Formula & Case & Functional & Remark & Result \\
\hline
pristine ruthenium (0001) substrate & surface Ru atom (bonded to 9 Ru, and to C of the adsorbate; level with the adsorbate-free surface's top heavy atom; one of 3 alike) beside the adsorbed product of the step NMe2* → NMe* + CH3* (earlier: NMe2 is adsorbed alone), coverage 0.99 per nm² & RPBE ΔSCF on r²SCAN+rVV10 geometries & its lab check passed, but had no case like this; the product may have lower forms & core-level Ru 3d5/2 binding energy (from the Fermi level, calibrated to one measured line) 279.81 eV; core-level Ru 3d5/2 binding-energy shift (relative to the substrate's own line) -0.19 eV \\
bare RuAl(110) & surface Ru atom (bonded to 6 Al and 4 Ru, and to O of the adsorbate; 0.1 Å above the adsorbate-free surface's top heavy atom) beside reacted MoO2Cl2 (split into Cl2MoO (on Al and Ru) and O (on Al and Ru)), coverage 1.00 per nm² & PBEsol ΔSCF on r²SCAN+rVV10 geometries & its lab check passed, but had no case like this; its calibration, in a metal, may not carry over; other products may be lower & core-level Ru 3d5/2 binding energy (from the Fermi level, calibrated to one measured line) 278.73 eV \\